- VIr3Ga2 [P4/mmm, #123]: r²SCAN calculated Eg 0.0 eV
- NiScON [P4/mmm, #123]: HSE06 calculated Eg 2.1 eV
- AuNpI5 [C2/c]: r²SCAN+rVV10 calculated Eg 0.8 eV
- Pd3Bi2 [Ibam, #72]: HSE06 calculated Eg 0.0 eV
- Sr3CoNbO7 [Aea2, #41]: HSE06 calculated Eg 1.8 eV
- C11H4O3S2 [P21, #4]: HSE06 calculated Eg 1.8 eV
- Li2CaThTe4 [P2/m, #10]: HSE06 calculated Eg 1.5 eV
- κ-gallium oxide [Pna21, #33]: HSE06 calculated Eg 4.3 eV; vs experimental value: band gap = 4.9 eV (κ)
- FeCo6Ni [Amm2, #38]: r²SCAN calculated Eg 0.0 eV
- C8H9N3O3 [P21]: HSE06 calculated Eg 2.6 eV
- TlCaTeI [R3m, #160]: HSE06 calculated Eg 2.6 eV
- BaAgScSe3 [Pnma]: HSE06 calculated Eg 1.6 eV